{"compound": "orthorhombic LaTiO3", "space_group": "Pnma", "system": "(001) surface, 5.5 Å film", "method": "GGA-PBEsol", "electronic density of states near the Fermi level (within about 0.2 eV) [states/eV per atom]": 0.539}
{"compound": "hcp ruthenium metal (0001) surface", "system": "8.6 Å film", "method": "RPBE", "electronic density of states near the Fermi level (within about 0.2 eV) [states/eV per atom]": 1.302}
{"compound": "monoclinic FeS4Ti2 (110) surface", "space_group": "C2/m, monoclinic", "system": "9.5 Å film", "method": "r2SCAN meta-GGA", "remark": "doubtful", "electronic density of states near the Fermi level (within about 0.2 eV) [states/eV per atom]": 0.565}
{"compound": "hexagonal HfZr (11-20) surface", "space_group": "P-6m2, hexagonal", "system": "7.9 Å film", "method": "GGA-PBE", "remark": "doubtful", "electronic density of states near the Fermi level (within about 0.2 eV) [states/eV per atom]": 0.907}
{"compound": "tetragonal CuO2Sn", "space_group": "P4mm, tetragonal", "system": "nanosheet, 2 layers", "method": "GGA-PBEsol", "remark": "doubtful", "electronic density of states near the Fermi level (within about 0.2 eV) [states/eV per atom]": 0.384}
{"compound": "Mo5W2", "system": "(0001)-oriented slab, about 13 Å thick ({111} on the underlying cubic axes), with Nb for the outermost Mo", "method": "GGA-PBE", "electronic density of states near the Fermi level (within about 0.2 eV) [states/eV per atom]": 0.867}
{"compound": "trigonal Al2Cu2Ga (11-20) surface", "space_group": "P3m1, trigonal", "system": "4.1 Å film", "method": "GGA-PBEsol", "remark": "doubtful", "electronic density of states near the Fermi level (within about 0.2 eV) [states/eV per atom]": 0.330}
{"compound": "face-centered cubic aluminum (111) surface", "system": "11.7 Å film", "method": "GGA-PBEsol", "electronic density of states near the Fermi level (within about 0.2 eV) [states/eV per atom]": 0.477}
{"compound": "EuGe2-type barium disilicide (11-20) surface", "system": "6.1 Å film", "method": "GGA-PBEsol", "electronic density of states near the Fermi level (within about 0.2 eV) [states/eV per atom]": 0.528}
{"compound": "η-AuSn4 (001) surface", "space_group": "Ccce, orthorhombic", "system": "13.3 Å film", "method": "revPBE", "electronic density of states near the Fermi level (within about 0.2 eV) [states/eV per atom]": 0.567}
{"compound": "orthorhombic MoTaW", "space_group": "Fmm2, orthorhombic", "method": "GGA-PBE", "electronic density of states near the Fermi level (within about 0.2 eV) [states/eV per atom]": 0.480}
{"compound": "NiAs-type AuSn (10-10) surface", "system": "15.0 Å film", "method": "GGA-PBE", "electronic density of states near the Fermi level (within about 0.2 eV) [states/eV per atom]": 0.438}
{"compound": "Ni3Te2", "space_group": "P21/m", "method": "DFT-LDA", "electronic density of states near the Fermi level (within about 0.2 eV) [states/eV per atom]": 0.908}
{"compound": "orthorhombic MoSi4W (010) surface", "space_group": "Pmmn, orthorhombic", "system": "7.9 Å film", "method": "GGA-PBE", "electronic density of states near the Fermi level (within about 0.2 eV) [states/eV per atom]": 0.535}
{"compound": "BiPb", "system": "(010)-oriented slab, about 13 Å thick (on the ordered crystal's own axes), with Sn for the outermost Pb", "method": "GGA-PBEsol", "electronic density of states near the Fermi level (within about 0.2 eV) [states/eV per atom]": 0.523}
{"compound": "O1-lithium titanium disulfide", "method": "GGA-PBE", "electronic density of states near the Fermi level (within about 0.2 eV) [states/eV per atom]": 0.494, "average vF [10⁵ m/s]": 3.832}
{"compound": "Ru2FeSn", "space_group": "Fm-3m", "system": "(110) surface, 4.3 Å film", "method": "GGA-PBEsol", "electronic density of states near the Fermi level (within about 0.2 eV) [states/eV per atom]": 1.432, "DOS spin polarization near EF [%]": 19.47, "maximum local spin moment [Bohr magnetons]": 2.529}
{"compound": "ScAg2", "space_group": "I4/mmm", "system": "(001) surface, 9.0 Å film", "method": "GGA-PBEsol", "electronic density of states near the Fermi level (within about 0.2 eV) [states/eV per atom]": 0.948}
{"compound": "hexagonal molybdenum phosphide", "space_group": "P-6m2, hexagonal", "method": "GGA-PBEsol", "electronic density of states near the Fermi level (within about 0.2 eV) [states/eV per atom]": 0.406, "average vF [10⁵ m/s]": 6.037}
{"compound": "orthorhombic NbScSe2Te2", "space_group": "Pmn21, orthorhombic", "system": "nanosheet, 1 layer", "method": "optB88-vdW", "remark": "doubtful", "electronic density of states near the Fermi level (within about 0.2 eV) [states/eV per atom]": 0.320}
{"compound": "Al2CaSi2", "system": "(11-20)-oriented slab, about 8 Å thick, with Y for the outermost Ca", "method": "WC", "electronic density of states near the Fermi level (within about 0.2 eV) [states/eV per atom]": 0.462}
{"compound": "monoclinic B2FeNi (010) surface", "space_group": "P21/m, monoclinic", "system": "4.5 Å film", "method": "GGA-PBEsol", "remark": "doubtful", "electronic density of states near the Fermi level (within about 0.2 eV) [states/eV per atom]": 0.662}
{"compound": "Cu3Se2", "space_group": "P-421m", "system": "(100) surface, 9.4 Å film", "method": "GGA-PBE", "electronic density of states near the Fermi level (within about 0.2 eV) [states/eV per atom]": 0.677}
{"compound": "ZrNiSi2", "space_group": "Pmn21", "system": "(100) surface, 7.7 Å film", "method": "GGA-PBEsol", "electronic density of states near the Fermi level (within about 0.2 eV) [states/eV per atom]": 0.343}